Crystal, Space group, Theory, Remark, Energy of mixing from In3Al2As5 and Ga3Al2As5 in the C2/m structure [meV/atom]
In2GaAl2As5, "C2/m, No. 12", PET-MAD-S 1.6 (machine-learned potential), doubtful: the cell and its end members may not have kept one structure, 6.874